DFT results

At the PBEsol level, monoclinic Ga2 In1 O6 Sc1 (space group Cm) shows an energy of mixing from InGaO3 and ScGaO3 in the C2/m structure of 5.612 meV/atom. At the RPBE level, a (110) slab of bcc Cr (10.1 Å film) (remark: doubtful) shows a density of states within about 0.2 eV of the Fermi level of 0.974 states/eV per atom. At the PET-OMat-S (machine-learned potential) level, a (110) slab of CsCl-type VFe (4.0 Å film) shows a surface energy of 2.4 J/m2. At the PBEsol level, orthorhombic Ga1 S1 (space group Pnnm) shows a highest zone-centre vibration of the computed cell of 385.3 cm⁻¹. At the PBE level, the C(N) defect in zinc-blende GaN (space group F-43m) (1 in 16) shows a substitution energy of 3.2 eV. According to LDA (VWN), a (0001)-oriented slab of Ir2 Ni1 (about 13 Å thick ({111} on the underlying cubic axes), with Rh for the outermost Ir) has a net moment of 0.3 μB/atom. At the PBEsol level, monoclinic ordered Si0.5Ge2.5N4 (space group Pm) shows a lattice constant a of 7.968 Å, a lattice constant b of 3.052 Å and a lattice constant c of 7.983 Å. At the LDA level, the (11-20) surface of GaBNSb (space group R3m) (5.2 Å film) (remark: doubtful: it includes the strain energy of another functional's geometry) shows a surface energy of 0.7 J/m2. At the PBEsol level, a (110) slab of NaCl-type GdS (7.8 Å film) (remark: not the ground state) shows a calculated band gap of 0.0 eV. According to LDA, a (11-20) slab of hexagonal MgB2 (6.1 Å film) has a density of states within about 0.2 eV of the Fermi level of 0.291 states/eV per atom. At the optB88-vdW level, the (100) surface of Pt3Ge2 (space group Cmcm) (7.1 Å film) shows a density of states within about 0.2 eV of the Fermi level of 0.480 states/eV per atom. According to PBEsol, the neutral V(Si) defect (next to 1 Ge and 3 Si) in orthorhombic ordered Ge0.25Si0.75 (space group Pmn21) (32-atom cell, Si-rich) has a defect formation energy of 3.5 eV. According to LDA, monoclinic ordered In2S2.5Se0.5 (space group C2) (remark: doubtful: the k-points may have missed a band edge, or a crossing of bands) has a calculated widest gap near the Fermi level of 0.267 eV and a calculated gap between filled and empty levels of 0.267 eV. At the PET-OMat-S (machine-learned potential) level, LaCu2Ge2 (space group I4/mmm) shows an energy of formation of -0.6 eV/atom. At the LDA level, the neutral V(Ni) defect (next to 3 Ni and 3 Se) in trigonal Cu1 Ni1 Se2 (space group P3m1) (36-atom cell) shows a density of states within about 0.4 eV of the Fermi level of 0.575 states/eV per atom. Experimentally, undoped AlAs (F-43m) has a band gap of 2.2 eV (298 K). At the PBEsol level, a neutral Al interstitial in zinc-blende AlAs (space group F-43m) (54-atom cell) shows a calculated widest gap near the Fermi level of 0.541 eV and a calculated gap between filled and empty levels of 0.000 eV.